La-substituted Al site in an a-Al$_{2}$O$_{3}$ layer stack contacted by TiN(001) electrodes (8.5 Å from the electrode's outer plane at interface 1, in the amorphous Al2O3, at a site bonded to 4 O, 8.6×10¹³ per cm²) was studied in LAK (remark: one site in one model; includes another atom's leaving its site), where its defect charge state q at the Fermi level of the electrode equals 0.00 e, its defect-to-electrode electron transfer (Bader charge analysis) equals -0.02 and its Bader effective charge of the La atom (negative = electrons gained) equals 2.19 e.
Within r²SCAN + T-matrix and Boltzmann transport, Zn on the Al site (ZnAl) in wurtzite AlN (charge -1, no free-carrier scattering, averaged over directions) (remark: this method missed its lab check on dopants that give free carriers; the defect's scattering is probably a little low) is found to have a critical defect concentration for a 10% drop in κ$_{L}$ at 300 K of 5e+18 cm^-3 and a critical defect concentration for a 50% drop in κ$_{L}$ at 300 K of 9e+19 cm^-3.
thermal ALD of MoSi2 on Si-terminated tetragonal MoSi2(112) from MoI4, then SiH3CH3 (doses: 10 Pa for 2 s then 100 Pa for 10 s, with 5 s purges) was studied in a mean-field microkinetic model on rev-vdW-DF2 (worse than guessing on published processes) (remark: this model missed its lab check; growth from the precursor alone may be false; saturation is unsure, as dense layers rebuild the surface; unlimited, CVD-like growth from an endless supply of gas, with solid C favoured; the amount may depend on the film's assumed reach), where its net growth per cycle (GPC) of Mo at 400 °C equals 32 atoms/nm² and its net growth per cycle (GPC) of Si at 400 °C equals 64 atoms/nm².
Within PBEsol, tetragonal (P42/nmc) Hf0.5Zr0.5O2 with Ge on 6.25% of the cation sites (clamped to the polar phase's (001) plane at +1% biaxial strain, in its own lowest orientation, one quasi-random Hf15Zr15Ge2O64 cell) (remark: not checked against measurements; the tetragonal cell is distorted, and is tetragonal only on average) is found to have a shortest pseudocubic lattice parameter of 5.040 Å, a pseudocubic lattice parameter b$_{pc}$, with a$_{pc}$ ≤ b$_{pc}$ ≤ c$_{pc}$ of 5.064 Å and a largest pseudocubic lattice parameter of 5.320 Å.
Within PBE0-D3(BJ) on r²SCAN+rVV10 geometries, the reaction Si-O + NH3 → Si-NH2 + H-O of one molecule with one Si-O bond in MgSiO$_{3}$ (amorphous) (at the bond with the lowest transition state found) (remark: barely checked against measurements; a learned potential made the glass; probably about 0.2 eV too low, to judge by coupled cluster on molecules; the search is unsure in glasses with a metal; the attacked bond doesn't fully break; a higher saddle may lie on the way; includes the molecule's move from another atom, where it may react more easily) is found to have a reaction barrier measured from the molecule's most stable state beside the bond of 1.43 eV.
A Ga atom (bonded to 4 O; 3.81 Å from the defect) at an O vacancy (charge +2; the missing O was bonded to 3 In and 1 Zn; nearest metals In at 2.3 Å, In at 2.3 Å, Zn at 2.6 Å, In at 2.6 Å and In at 3.7 Å) in amorphous 5:1:3 indium-gallium-zinc oxide was studied in HSE06 on r²SCAN geometries (remark: such values missed their lab check; a learned potential made the glass), where its C_Q (e²qQ/h) of ⁷¹Ga equals 13.0 MHz.
the gas-phase ion-pair formation e⁻ + RhCp(CO)(OH2) → RhCp(OH2)⁻ (as loosely held pieces) + CO⁺ + e⁻ was studied in ωB97M-V//ωB97X-D3(BJ) (remark: not checked against measurements), where its thermodynamic threshold energy at 0 K equals 15.76 eV.
The reaction 1/2 F2(g) → F(surface) on 1L-MoS$_{2}$ after adsorption of 11.5 F/nm² (1.40 nm² cell) was studied in r²SCAN+rVV10 (remark: not checked against measurements; a rebuilt layer, which a real surface needn't reach; its electronic state is in doubt), where its mean ΔE$_{rxn}$ from zero up to this coverage equals -2.03 eV and its avg. reaction energy, initial coverage 5.7 nm⁻², final coverage as stated equals -2.15 eV.